Calculated properties

## GeSiSe₃ in #14
DFT-HSE06 results
calculated band gap E_g: 1.69 eV

## La₅Bi₂O₁₂ in #12
DFT-r2SCAN results
atomic volume: 16.7 Å3/atom

## Ti2NbSn in Fm-3m
DFT-PBEsol results
compression modulus: 146 GPa

## Ga₂Se₅(2 0 -1) in #12
r²SCAN+rVV10 results
specific surface energy: 0.15 J m-2

## BiSb₃Te₆ in #160
DFT-HSE06 results
density of states effective mass for electrons m_de with the HSE06 hybrid functional: 0.42 mₑ
HSE06 conduction-band complexity factor: 4.9
HSE06 electron effective mass along the lightest direction: 0.12 mₑ
HSE06 electron effective mass along the heaviest direction: 0.30 mₑ
HSE06 minimum direct CB1–CB2 splitting near the CBM: 0.01 eV
assured Fermi surface complexity factor for electrons from HSE06: 4.9

## Hf₂SnC MAX phase
r²SCAN with the coupling to phonons results
Sommerfeld constant γ from r2SCAN: 5.17 mJ/(mol K²)

## RaNb₂O₆ in #20
DFT-r2SCAN results
calculated band gap E_g: 3.42 eV

## ZrTaN in #129
DFT-r2SCAN results
G-modulus: 111 GPa
Young's modulus (Y): 285 GPa

## tetragonal BaMoO₄(1 1 2)
DFT-r2SCAN results
specific surface energy: 0.51 J m-2

## La2Ni4CuB4 in C2/m
DFT-r2SCAN results
mass per unit volume: 7.29 g/cm^3
ΔE vs. competing phases: 5 meV atom⁻¹
cohesive energy E_c: 5.45 eV atom⁻¹
total density of states (TDOS) at E_F: 0.46 per eV per atom

## Sr₃CdO₄ in #167
DFT-r2SCAN results
net magnetic moment μ: 0.00 μ_B/atom

## NaNbO(P2O7) in P21/c
DFT-r2SCAN results
optical dielectric constant: 2.69
min ω_opt(Γ): 54 cm⁻¹
max. Gamma-point phonon frequency (incl. LO/TO splitting): 1314 cm⁻¹

## Al₂CS in #164, temperature: 900, bands: hse06, carriers: holes, doping: 19
phonons at Γ and the response to a field (r²SCAN+rVV10) results
ε_s (AMSET input): 8.2
effective polar-mode energy E_po: 78 meV

## Cd₃MnTe₄ in #25
r²SCAN+rVV10, with PBEsol+U's ε∞ results
max. Gamma-point phonon frequency (incl. LO/TO splitting): 199 cm⁻¹

## ThMg in P4/nmm, (001) surface
DFT-r2SCAN results
specific surface energy: 0.81 J m-2

## Mg₃Ag₂Ga₉ in #71
Meep, on r²SCAN results
wire-grid polarisation extinction ratio for 365 nm light: 31.5 dB
TM transmittance of the wire-grid polarizer at 365 nm: 79 %